Within HSE06-D3(BJ)//r2SCAN+rVV10, the reaction O-H* + BCl3 + pyridine → O-BCl2* + pyridine·HCl (first ligand exchange) on α-cristobalite SiO2(101) with 4.9 single silanols per nm² (1.63 nm² cell) (remark: r2SCAN+rVV10 missed its lab check on barriers; a higher saddle may lie on the way; the saddle covers only a later part of the step) is found to have an E<sub>act</sub>, referenced to the start of the path of 0.16 eV, a transition state energy E<sub>TS</sub> referenced to the non-interacting reactants of -2.63 eV and a largest energy rise from any state to any later state along the reaction coordinate, including product desorption of 1.60 eV.
Within r2SCAN+rVV10, the etch step (*Si)2SiCl2 + F(g) → (*Si)SiCl2F + *Si• (F• breaking the Si-Si back bond; once the site has reacted with 1 Cl2) on Si(100)-(2×1) slab fully Cl-capped at the dimers, one Cl per dimer atom (1.18 nm² cell) (remark: this method missed its lab check on barriers; includes the strain of a crowded layer; no saddle was found; semilocal DFT tends to lower or remove radicals' barriers; the barrier from the intact adsorbed state is unknown; the path was followed in a higher electronic state) is found to have a ΔE‡ relative to the initial state of 0.00 eV.